First-principles data

compound; space group; system; theory; result; lab value
Ba₅Si₃; P4/ncc; As_Si defect (next to 1 Si), 1/12 substitution; r2SCAN+SOC; D(E) averaged from about 0.4 eV below to about 0.4 eV above EF 0.473 states/eV per atom; -
titanium(IV) carbide (TiC); P6₃/mmc; Vac_Ti⁰ defect, supercell of 32 atoms; DFT-PBEsol; D(E) averaged from about 0.4 eV below to about 0.4 eV above EF 0.249 states/eV per atom; -
HfZrN2; P-1; Pb substituting for Zr, 1 in 8; DFT-PBE; D(E) averaged from about 0.4 eV below to about 0.4 eV above EF 0.299 states/eV per atom; -
InLuLi₂; Fm3̄m; Vac_In⁰ defect, supercell of 32 atoms; optB88-vdW; D(E) averaged from about 0.4 eV below to about 0.4 eV above EF 0.393 states/eV per atom; -
Ni₄CoSi₁₀; Immm; -; DFT-PBEsol; D(E) averaged from about 0.4 eV below to about 0.4 eV above EF 0.218 states/eV per atom; -
Ti₂HfN₃; I4/mmm; Vac_Hf⁰ defect, supercell of 30 atoms; DFT-PBEsol; D(E) averaged from about 0.4 eV below to about 0.4 eV above EF 0.330 states/eV per atom; -
magnetite (Fe3O4); Fd-3m; -; DFT-PBEsol; "D(E) averaged from about 0.4 eV below to about 0.4 eV above EF 0.495 states/eV per atom; spin polarization ratio near the Fermi energy -65.43 %; highest spin moment of any atom 3.481 μB"; ordered moment 4 μB (powder, for Fe, 298 K, A (tetrahedral) site, room temperature uncertain)
Ti₂ZrHfN₄; C2/m; -; DFT-PBEsol; D(E) averaged from about 0.4 eV below to about 0.4 eV above EF 0.386 states/eV per atom; -
shandite-type Pb₂Co₃S₂; -; -; r2SCAN+rVV10; "D(E) averaged from about 0.4 eV below to about 0.4 eV above EF 0.398 states/eV per atom; spin polarization ratio near the Fermi energy -50.77 %; highest spin moment of any atom 1.366 μB"; -
TiHfSbP; P6₃mc; C_P defect, 1/8 substitution; DFT-PBE; D(E) averaged from about 0.4 eV below to about 0.4 eV above EF 0.408 states/eV per atom; -
GaAl7; Cmmm; -; revPBE+D3(BJ); D(E) averaged from about 0.4 eV below to about 0.4 eV above EF 0.383 states/eV per atom; -
1T-TiSe2; P-3m1; -; PBE+D3(BJ); D(E) averaged from about 0.4 eV below to about 0.4 eV above EF 0.319 states/eV per atom; -
Cu3AsSe4; I-42m; -; DFT-r2SCAN; D(E) averaged from about 0.4 eV below to about 0.4 eV above EF 0.350 states/eV per atom; -
ZrMoN2; P3m1; -; DFT-PBEsol; D(E) averaged from about 0.4 eV below to about 0.4 eV above EF 0.513 states/eV per atom; -
alpha-ThSi2-type lanthanum disilicide; -; -; DFT-PBEsol; D(E) averaged from about 0.4 eV below to about 0.4 eV above EF 0.500 states/eV per atom; -
Re₃MoS₄Te₄; R3m; Reᵢ⁰ defect, supercell of 48 atoms; DFT-r2SCAN; D(E) averaged from about 0.4 eV below to about 0.4 eV above EF 0.194 states/eV per atom; -